Computed values

Within EAM (force field), Co$_{3}$CuNi$_{4}$ (P4/mmm) is found to have an average volume per atom of 11 Å^3/atom.
Ge5Si5C2 (Cm) (+0.8% uniaxial strain along [010]) was studied in DFT-r2SCAN, where its average volume per atom equals 18 Å^3/atom.
Within DFT-r2SCAN, Cr$_{2}$TaNbC$_{4}$ (R3m) (R3m order with 30% unlike pairs) is found to have an average volume per atom of 10 Å^3/atom.
Within PET-OMat-S (machine-learned potential), MgMn$_{6}$Se$_{5}$Te$_{2}$ (R3m) is found to have an average volume per atom of 28 Å^3/atom.